compound; space group; method; result
LiSrTeBr; R-3m; r2SCAN+rVV10; "zz component of the Li electric-field-gradient tensor in its principal axis system 0.00 ×10²¹ V/m²; zz component of the Sr electric-field-gradient tensor in its principal axis system 1.81 ×10²¹ V/m²; asymmetry parameter η of the Sr EFG tensor 0.00; magnitude of C_Q(Sr) 13.4 MHz; highest-frequency Sr NQR line 2.23 MHz; zz component of the Te electric-field-gradient tensor in its principal axis system -0.23 ×10²¹ V/m²"
Pt2PdIn; P4/mmm, no. 123; r²SCAN; "zz component of the Pd electric-field-gradient tensor in its principal axis system -4.26 ×10²¹ V/m²; asymmetry parameter η of the Pd EFG tensor 0.00; magnitude of C_Q(Pd) 68.0 MHz; highest-frequency Pd NQR line 20.4 MHz; zz component of the In electric-field-gradient tensor in its principal axis system -1.47 ×10²¹ V/m²; asymmetry parameter η of the In EFG tensor 0.00"
CsV(SO4)2; P-3, no. 147; r2SCAN+U; "zz component of the Cs electric-field-gradient tensor in its principal axis system 5.09 ×10²¹ V/m²; asymmetry parameter η of the Cs EFG tensor 0.00; magnitude of C_Q(Cs) 0.422 MHz; highest-frequency Cs NQR line 0.090 MHz; zz component of the V electric-field-gradient tensor in its principal axis system 7.55 ×10²¹ V/m²; asymmetry parameter η of the V EFG tensor 0.00"
Na2CrBr4; C2/m, no. 12; r2SCAN+U+rVV10; "zz component of the Na electric-field-gradient tensor in its principal axis system -0.39 ×10²¹ V/m²; asymmetry parameter η of the Na EFG tensor 0.05; magnitude of C_Q(Na) 0.977 MHz; highest-frequency Na NQR line 0.489 MHz; zz component of the Cr electric-field-gradient tensor in its principal axis system -5.86 ×10²¹ V/m²; asymmetry parameter η of the Cr EFG tensor 0.13"
SmScGe; I4/mmm, no. 139; r²SCAN; "zz component of the Sc electric-field-gradient tensor in its principal axis system -1.17 ×10²¹ V/m²; asymmetry parameter η of the Sc EFG tensor 0.69; magnitude of C_Q(Sc) 6.25 MHz; highest-frequency Sc NQR line 1.27 MHz; zz component of the Ge electric-field-gradient tensor in its principal axis system -0.87 ×10²¹ V/m²; asymmetry parameter η of the Ge EFG tensor 0.00"
CaLa4Pt4; I4/m, no. 87; r²SCAN; "zz component of the Ca electric-field-gradient tensor in its principal axis system 3.70 ×10²¹ V/m²; asymmetry parameter η of the Ca EFG tensor 0.00; magnitude of C_Q(Ca) 3.65 MHz; highest-frequency Ca NQR line 0.783 MHz; zz component of the La electric-field-gradient tensor in its principal axis system 5.34 ×10²¹ V/m²; asymmetry parameter η of the La EFG tensor 0.05"
CaIr2Si2; P4/nmm, no. 129; r²SCAN; "zz component of the Ca electric-field-gradient tensor in its principal axis system 1.17 ×10²¹ V/m²; asymmetry parameter η of the Ca EFG tensor 0.00; magnitude of C_Q(Ca) 1.16 MHz; highest-frequency Ca NQR line 0.248 MHz"
Zn3Ga3Al; P63/m, no. 176; r²SCAN; "zz component of the Zn electric-field-gradient tensor in its principal axis system -1.53 ×10²¹ V/m²; asymmetry parameter η of the Zn EFG tensor 0.84; magnitude of C_Q(Zn) 4.51 MHz; highest-frequency Zn NQR line 1.22 MHz; zz component of the Ga electric-field-gradient tensor in its principal axis system -1.26 ×10²¹ V/m²; asymmetry parameter η of the Ga EFG tensor 0.38"
Sr2Ir4GaGe3; P-4m2, no. 115; r²SCAN; "zz component of the Sr electric-field-gradient tensor in its principal axis system 1.51 ×10²¹ V/m²; asymmetry parameter η of the Sr EFG tensor 0.05; magnitude of C_Q(Sr) 11.1 MHz; highest-frequency Sr NQR line 1.86 MHz; zz component of the Ga electric-field-gradient tensor in its principal axis system -1.92 ×10²¹ V/m²; asymmetry parameter η of the Ga EFG tensor 0.00"
Rb2LiInP2; Ibam; r2SCAN+rVV10; "zz component of the Rb electric-field-gradient tensor in its principal axis system -1.30 ×10²¹ V/m²; asymmetry parameter η of the Rb EFG tensor 0.86; magnitude of C_Q(Rb) 4.19 MHz; highest-frequency Rb NQR line 2.33 MHz; zz component of the Li electric-field-gradient tensor in its principal axis system 0.093 ×10²¹ V/m²; asymmetry parameter η of the Li EFG tensor 0.80"
La3Ni2Ga3; C2/m, no. 12; r²SCAN; "zz component of the Ni electric-field-gradient tensor in its principal axis system 9.01 ×10²¹ V/m²; asymmetry parameter η of the Ni EFG tensor 0.35; magnitude of C_Q(Ni) 35.3 MHz; highest-frequency Ni NQR line 18.0 MHz"
Fe5Sn; C2/m, no. 12; r²SCAN; "zz component of the Sn electric-field-gradient tensor in its principal axis system -2.23 ×10²¹ V/m²; asymmetry parameter η of the Sn EFG tensor 0.29"